Computed values

r²SCAN predicts that Ta11Cr4 (P42/mnm) has a maximum on-site magnetic moment of 2.11 Bohr magnetons, a spontaneous magnetization of 0.00 T, an absolute value of the spin polarization at E_F of 0.00 % and a magnetic energy difference ΔE = E_other − E_FM (lowest-energy other order) of -65 meV per magnetic atom.
r²SCAN gives the Fe3Pd2 (101) surface (I4/mmm, no. 139) an E_vac − E_F of 4.26 eV.